Task: estimate the r2SCAN meta-GGA result for NiPt3Si4 [Pm].
Answer: ħω_p (r²SCAN) 4.49 eV, 300 K resistivity of 8-nm-wide square nanowires calculated with the r²SCAN functional 31.0 μΩ·cm, electron-phonon resistivity at 77 K in the Ziman approximation 3.60 μΩ·cm, Drude relaxation time at 300 K (r2SCAN) 11.0 fs, r2SCAN phonon-limited TCR at 300 K 0.368 % per K and ratio of the largest to the smallest principal resistivity calculated with r2SCAN 1.69

Task: estimate the r2SCAN meta-GGA result for Al₃Cu₇Pr₂ [P2/m, monoclinic].
Answer: ħω_p (r²SCAN) 4.53 eV, 300 K resistivity of 8-nm-wide square nanowires calculated with the r²SCAN functional 29.1 μΩ·cm, ρ_ph(77 K) from Ziman's formula with r2SCAN 3.08 μΩ·cm, Drude transport lifetime τ_tr at T = 300 K 12.4 fs, r2SCAN phonon-limited TCR at 300 K 0.364 % per K and ratio of the largest to the smallest principal resistivity calculated with r2SCAN 1.46

Task: estimate the r2SCAN meta-GGA result for Zr6AgIn [Pm-3].
Answer: ħω_p (r²SCAN) 3.30 eV, 300 K resistivity of 8-nm-wide square nanowires calculated with the r²SCAN functional 68.8 μΩ·cm, electron-phonon resistivity at 77 K in the Ziman approximation 8.58 μΩ·cm, Drude relaxation time at 300 K (r2SCAN) 9.0 fs, r2SCAN phonon-limited TCR at 300 K 0.355 % per K and ratio of the largest to the smallest principal resistivity calculated with r2SCAN 1.00

Q: What does r2SCAN meta-GGA give for In₂LaNi₂ [C2/m, monoclinic]?
A: The ħω_p (r²SCAN) is 4.03 eV, the 300 K resistivity of 8-nm-wide square nanowires calculated with the r²SCAN functional is 34.3 μΩ·cm, the ρ_ph(77 K) from Ziman's formula with r2SCAN is 4.98 μΩ·cm, the Drude relaxation time at 300 K (r2SCAN) is 11.7 fs, the r2SCAN phonon-limited TCR at 300 K is 0.349 % per K and the ratio of the largest to the smallest principal resistivity calculated with r2SCAN is 1.42.

Task: estimate the the bands' velocities (r²SCAN, with PBEsol's spin-orbit correction) result for Ir₂SnSr₂ [Immm, orthorhombic] (spin-orbit: if heavy).
Answer: ħω_p (r²SCAN) 3.23 eV

Q: What does r2SCAN meta-GGA give for C₄TaZr₃ [Pm3̄m, cubic]?
A: The ħω_p (r²SCAN) is 5.06 eV, the 300 K resistivity of 8-nm-wide square nanowires calculated with the r²SCAN functional is 29.0 μΩ·cm, the ρ_ph(77 K) from Ziman's formula with r2SCAN is 2.17 μΩ·cm, the Drude relaxation time at 300 K (r2SCAN) is 9.4 fs, the r2SCAN phonon-limited TCR at 300 K is 0.452 % per K and the ratio of the largest to the smallest principal resistivity calculated with r2SCAN is 1.00.

Q: What does r2SCAN meta-GGA give for La2Rh3Ga5 [Ibam]?
A: The ħω_p (r²SCAN) is 2.45 eV, the 300 K resistivity of 8-nm-wide square nanowires calculated with the r²SCAN functional is 88.3 μΩ·cm, the ρ_ph(77 K) from Ziman's formula with r2SCAN is 14.44 μΩ·cm, the Drude relaxation time at 300 K (r2SCAN) is 10.5 fs, the r2SCAN phonon-limited TCR at 300 K is 0.351 % per K and the electrical resistivity anisotropy ratio (max/min) is 1.75.

Q: What does r2SCAN meta-GGA give for Al₃Cu₇Th₂ [P2/m, monoclinic]?
A: The ħω_p (r²SCAN) is 4.05 eV, the 300 K resistivity of 8-nm-wide square nanowires calculated with the r²SCAN functional is 36.4 μΩ·cm, the ρ_ph(77 K) from Ziman's formula with r2SCAN is 4.16 μΩ·cm, the Drude transport lifetime τ_tr at T = 300 K is 12.0 fs, the r2SCAN phonon-limited TCR at 300 K is 0.361 % per K and the ratio of the largest to the smallest principal resistivity calculated with r2SCAN is 1.25.

Task: estimate the r2SCAN meta-GGA result for HoPt₄ [Imma, orthorhombic].
Answer: ħω_p (r²SCAN) 4.32 eV, 300 K resistivity of 8-nm-wide square nanowires calculated with the r²SCAN functional 20.7 μΩ·cm, ρ_ph(77 K) from Ziman's formula with r2SCAN 4.59 μΩ·cm, Drude relaxation time at 300 K (r2SCAN) 11.8 fs, r2SCAN phonon-limited TCR at 300 K 0.345 % per K and ratio of the largest to the smallest principal resistivity calculated with r2SCAN 3.25

Q: What does r2SCAN meta-GGA give for As₃GeTh₄ [Pm3̄m, cubic]?
A: The ħω_p (r²SCAN) is 4.40 eV, the 300 K resistivity of 8-nm-wide square nanowires calculated with the r²SCAN functional is 30.4 μΩ·cm, the electron-phonon resistivity at 77 K in the Ziman approximation is 3.37 μΩ·cm, the Drude relaxation time at 300 K (r2SCAN) is 13.7 fs, the r2SCAN phonon-limited TCR at 300 K is 0.352 % per K and the ratio of the largest to the smallest principal resistivity calculated with r2SCAN is 1.00.

Task: estimate the the bands' velocities (r²SCAN, with PBEsol's spin-orbit correction) result for GeSc₅Te₄ [I4/m, tetragonal].
Answer: ħω_p (r²SCAN) 3.32 eV

Q: What does r2SCAN meta-GGA give for C₄O₃Zr₈ [C2/m, monoclinic]?
A: The ħω_p (r²SCAN) is 3.31 eV, the 300 K resistivity of 8-nm-wide square nanowires calculated with the r²SCAN functional is 64.8 μΩ·cm, the ρ_ph(77 K) from Ziman's formula with r2SCAN is 4.05 μΩ·cm, the Drude relaxation time at 300 K (r2SCAN) is 9.3 fs, the temperature coefficient of resistivity (TCR) due to electron-phonon scattering at 300 K is 0.434 % per K and the ratio of the largest to the smallest principal resistivity calculated with r2SCAN is 1.76.

Task: estimate the r2SCAN meta-GGA result for monoclinic Pt₃Si.
Answer: ħω_p (r²SCAN) 2.30 eV, 300 K resistivity of 8-nm-wide square nanowires calculated with the r²SCAN functional 68.0 μΩ·cm, ρ_ph(77 K) from Ziman's formula with r2SCAN 5.49 μΩ·cm, Drude relaxation time at 300 K (r2SCAN) 32.8 fs, temperature coefficient of resistivity (TCR) due to electron-phonon scattering at 300 K 0.351 % per K and ratio of the largest to the smallest principal resistivity calculated with r2SCAN 1.67

Task: estimate the the bands' velocities (r²SCAN, with PBEsol's spin-orbit correction) result for Ga₂Ta [Pnma, orthorhombic].
Answer: ħω_p (r²SCAN) 2.92 eV

Task: estimate the the bands' velocities (r²SCAN, with PBEsol's spin-orbit correction) result for Hf3Zr9O4 [R32].
Answer: ħω_p (r²SCAN) 1.59 eV

Q: What does r2SCAN meta-GGA give for CaAg10Zn2 [Fmmm]?
A: The ħω_p (r²SCAN) is 6.14 eV, the 300 K resistivity of 8-nm-wide square nanowires calculated with the r²SCAN functional is 20.4 μΩ·cm, the ρ_ph(77 K) from Ziman's formula with r2SCAN is 1.77 μΩ·cm, the Drude transport lifetime τ_tr at T = 300 K is 15.1 fs, the r2SCAN phonon-limited TCR at 300 K is 0.345 % per K and the ratio of the largest to the smallest principal resistivity calculated with r2SCAN is 1.26.

Task: estimate the r2SCAN meta-GGA result for Nb₂Se [C2/m, monoclinic].
Answer: ħω_p (r²SCAN) 2.45 eV, 300 K resistivity of 8-nm-wide square nanowires calculated with the r²SCAN functional 110.2 μΩ·cm, ρ_ph(77 K) from Ziman's formula with r2SCAN 16.43 μΩ·cm, Drude transport lifetime τ_tr at T = 300 K 7.38 fs, r2SCAN phonon-limited TCR at 300 K 0.364 % per K and ratio of the largest to the smallest principal resistivity calculated with r2SCAN 1.58

Task: estimate the r2SCAN meta-GGA result for PrMg5Hg2 [Immm].
Answer: ħω_p (r²SCAN) 5.09 eV, 300 K resistivity of 8-nm-wide square nanowires calculated with the r²SCAN functional 24.1 μΩ·cm, ρ_ph(77 K) from Ziman's formula with r2SCAN 3.14 μΩ·cm, Drude relaxation time at 300 K (r2SCAN) 12.3 fs, r2SCAN phonon-limited TCR at 300 K 0.348 % per K and electrical resistivity anisotropy ratio (max/min) 1.52

Q: What does the bands' velocities (r²SCAN, with PBEsol's spin-orbit correction) give for InNi₆Ta [P4/mmm, tetragonal]?
A: The ħω_p (r²SCAN) is 2.25 eV.

Task: estimate the the bands' velocities (r²SCAN, with PBEsol's spin-orbit correction) result for HfNb3C4 [Pm-3m].
Answer: ħω_p (r²SCAN) 6.73 eV

Q: What does r2SCAN meta-GGA give for La₅Sb₈Th₃ [R3̄m, rhombohedral]?
A: The ħω_p (r²SCAN) is 3.50 eV, the 300 K resistivity of 8-nm-wide square nanowires calculated with the r²SCAN functional is 58.3 μΩ·cm, the ρ_ph(77 K) from Ziman's formula with r2SCAN is 4.39 μΩ·cm, the Drude relaxation time at 300 K (r2SCAN) is 17.4 fs, the r2SCAN phonon-limited TCR at 300 K is 0.348 % per K and the electrical resistivity anisotropy ratio (max/min) is 1.02.

Task: estimate the the bands' velocities (r²SCAN, with PBEsol's spin-orbit correction) result for CaCdPt [Pnma, orthorhombic].
Answer: ħω_p (r²SCAN) 4.14 eV

Q: What does r2SCAN meta-GGA give for HoTl [Pm3̄m, cubic]?
A: The ħω_p (r²SCAN) is 4.60 eV, the 300 K resistivity of 8-nm-wide square nanowires calculated with the r²SCAN functional is 50.7 μΩ·cm, the electron-phonon resistivity at 77 K in the Ziman approximation is 7.64 μΩ·cm, the Drude relaxation time at 300 K (r2SCAN) is 6.9 fs, the r2SCAN phonon-limited TCR at 300 K is 0.339 % per K and the ratio of the largest to the smallest principal resistivity calculated with r2SCAN is 1.00.

Q: What does r2SCAN meta-GGA give for YAgSn [P63mc]?
A: The ħω_p (r²SCAN) is 1.81 eV, the 300 K resistivity of 8-nm-wide square nanowires calculated with the r²SCAN functional is 89.3 μΩ·cm, the ρ_ph(77 K) from Ziman's formula with r2SCAN is 6.02 μΩ·cm, the Drude relaxation time at 300 K (r2SCAN) is 46.4 fs, the r2SCAN phonon-limited TCR at 300 K is 0.350 % per K and the ratio of the largest to the smallest principal resistivity calculated with r2SCAN is 2.92.